With DFT (PBEsol), we obtain for Ge on the Al site (Ge_Al) in intermetallic SrGa₃Al₄ (#123) (site fraction 1/16) a mean density of states in a window of roughly ±0.4 eV centred on E_F of 0.288 states/eV per atom. Calculations on a (101) slab of intermetallic IrAuSn₄ (film thickness ~11 Å, {111}-oriented with respect to the parent cubic axes) with DFT (PBEsol) yield an a-axis lattice constant of 4.571 Å, a unit-cell parameter b of 7.999 Å, an avg. NN distance r_NN of 2.744 Å and a thickness excluding van der Waals radii of 9.460 Å. Calculations on In₂Ga₂BAs₅ (#160) with DFT (PBEsol) yield an E_f of 0.0 eV per atom. With SOGGA, we obtain for intermetallic Na₆MgSn₂ (#12) (remark: doubtful: it includes the strain energy of another functional's geometry) an E_f of -0.1 eV per atom. Calculations on the (001) surface of MgPb2S3 (Immm) (12.2 Å film) with hybrid DFT (HSE06) yield an ionisation energy of 4.9 eV. Calculations on a sheet of SnH2F2 (P21) (2 layers) with HSE06+D3(BJ) yield a calculated minimum vertical band gap of 5.356 eV. Calculations on neutral H in an interstitial position (Hᵢ) in strontium bismuth bromide (Sr₄BiBr₅) (#12) (30-atom cell, chemical potentials of the pure elements) with AM05 (remark: doubtful: it includes the strain energy of another functional's geometry) yield a defect formation enthalpy ΔH_f of 0.9 eV. Calculations on Ca₄Ni₄OF₂₃ (#1) with MS1 yield a largest on-site spin moment of 0.774 Bohr magnetons. Calculations on Cl on the S site (Cl_S) in CuIn₃P₂S₂ (#115) (site fraction 1/8) with hybrid DFT (HSE06) (remark: doubtful: it includes the strain energy of another functional's geometry) yield a substitution energy E_sub of 0.9 eV. Calculations on LiMnPO₅ (#2) with DFT (r2SCAN) yield a largest on-site spin moment of 2.436 Bohr magnetons. With HSEsol, we obtain for Mg on the Sc site (Mg_Sc) in intermetallic Sc₂Mn₃Al (#166) (site fraction 1/8) (remark: doubtful: the cell isn't fully relaxed) a mean density of states in a window of roughly ±0.4 eV centred on E_F of 0.499 states/eV per atom. With DFT (LDA), we obtain for a neutral Al vacancy (V_Al) in intermetallic Zr₃Co₂PdAl₃ (#157) (27-atom cell, chemical potentials of the pure elements) (remark: doubtful: it includes the strain energy of another functional's geometry) a defect formation enthalpy ΔH_f of 2.8 eV. With OFR2, we obtain for ZrTi2MoN2 (P2/m) a mean density of states in a window of roughly ±0.4 eV centred on E_F of 0.499 states/eV per atom. Calculations on the (100) facet of francium tin iodide (Fr₂SnI₄) (#139) (film 15.3 angstroms in thickness) with hybrid DFT (HSE06) yield a calculated band-gap energy of 1.8 eV. Calculations on a neutral N vacancy (V_N) (site 2 of 2) in Hf₅TiC₂N₄ (#164) (36-atom cell, chemical potentials of the pure elements) with r²SCAN+SOC (remark: doubtful: it includes the strain energy of another functional's geometry) yield a defect formation enthalpy ΔH_f of 3.5 eV. Calculations on a neutral Ge vacancy in BaPdGe2 (R-3m) (52-atom cell) with AM05 yield a mean density of states in a window of roughly ±0.4 eV centred on E_F of 0.369 states/eV per atom. Calculations on the (11-20) surface of YPd2Sb (P63/mmc) (11.3 Å film) with vdW-DF2 yield a mean density of states in a window of roughly ±0.2 eV centred on E_F of 0.612 states/eV per atom. With hybrid DFT (HSE06), we obtain for the (110) facet of intermetallic ZrPdIn₂ (#123) (film 9.1 angstroms in thickness) a calculated band-gap energy of 0.0 eV. Calculations on Zn on the Al site (Zn_Al) in yttrium copper aluminum germanide (Y₂Cu₄AlGe₃) (#115) (site fraction 1/4) with DFT (PBEsol) yield a substitution energy E_sub of 0.4 eV. With HISS, we obtain for the (110) facet of francium sodium indium fluoride (Fr₂NaInF₆) (#225) (film 6.4 angstroms in thickness) a calculated band-gap energy of 7.8 eV. With hybrid DFT (HSE06), we obtain for Sr substituting for Ba in Ba2Mg17 (R-3m) (1 in 4) a mean density of states in a window of roughly ±0.4 eV centred on E_F of 0.450 states/eV per atom. With r²SCAN+D3(BJ), we obtain for the (10-10) surface of Au2Cu (P-62m) (13.0 Å film) a γ_surf of 1.5 J/m². With WC, we obtain for hafnium ruthenium silicide (HfRuSi) (#62) a mean density of states in a window of roughly ±0.4 eV centred on E_F of 0.453 states/eV per atom. Calculations on the (010) surface of Cs2PbSbH (P21/m) (9.3 Å film) with hybrid DFT (HSE06) yield a calculated band-gap energy of 0.4 eV.